trigonal GaAlAsSb (P3m1, trigonal) | rSCAN | E<sub>f</sub>: -0.34 eV atom⁻¹
trigonal TaSi<sub>3</sub>C<sub>2</sub>Ge<sub>2</sub> (P3m1, trigonal) | DFT (PBE) | E<sub>f</sub>: 0.19 eV atom⁻¹
tetragonal perovskite PbTiO<sub>3</sub> | SCAN | E<sub>f</sub>: -2.61 eV atom⁻¹; vs experiment: formation enthalpy = -2.4847 eV/atom (macedonite, 298.15 K)
trigonal Ba<sub>2</sub>TiVS<sub>6</sub> (P-3m1, trigonal) | MACE-MPA-0 (machine-learned potential) | E<sub>f</sub>: -1.51 eV atom⁻¹
trigonal BeMg<sub>2</sub>S<sub>2</sub>Se (P3m1, trigonal) | MACE-MPA-0 (machine-learned potential) | E<sub>f</sub>: -1.09 eV atom⁻¹
trigonal Ca<sub>2</sub>Bi<sub>2</sub>Te<sub>5</sub> (P-3m1, trigonal) | rVV10 | E<sub>f</sub>: -0.59 eV atom⁻¹
tetragonal GeSb<sub>2</sub>S<sub>4</sub> (I-4m2, tetragonal) | AM05 | E<sub>f</sub>: -0.13 eV atom⁻¹
HfSnO4 (Pnc2) | r2SCAN meta-GGA | E<sub>f</sub>: -2.88 eV atom⁻¹
hexagonal AlB<sub>3</sub>N<sub>3</sub>P (P-6m2, hexagonal) | DFT (PBE) (remark: doubtful: it includes the strain energy of another functional's geometry) | E<sub>f</sub>: 1.46 eV atom⁻¹
hexagonal LiPt<sub>3</sub>B (P6/mmm, hexagonal) | DFT (PBEsol) | E<sub>f</sub>: -0.46 eV atom⁻¹
gamma-InSe (R3m, rhombohedral) | DFT (PBE) (remark: doubtful: it includes the strain energy of another functional's geometry) | E<sub>f</sub>: -0.51 eV atom⁻¹; vs experiment: formation enthalpy = -118 kJ/mol (rhombohedral, 298 K)
HfMoNi (Imma) | DFT (PBEsol) | E<sub>f</sub>: -0.21 eV atom⁻¹
orthorhombic HfZrCrN<sub>3</sub> (Imm2, orthorhombic) | DFT (PBE) (remark: doubtful: it includes the strain energy of another functional's geometry) | E<sub>f</sub>: -1.35 eV atom⁻¹
zircon-type YAsO<sub>4</sub> | DFT (PBEsol) (remark: doubtful: it includes the strain energy of another functional's geometry) | E<sub>f</sub>: -2.42 eV atom⁻¹
monoclinic TaNb<sub>2</sub>VO<sub>10</sub> (Pm, monoclinic) | r2SCAN meta-GGA | E<sub>f</sub>: -2.77 eV atom⁻¹
tetragonal SnTi<sub>3</sub>Se<sub>8</sub> (P-4, tetragonal) | SevenNet-0 (machine-learned potential) | E<sub>f</sub>: -0.81 eV atom⁻¹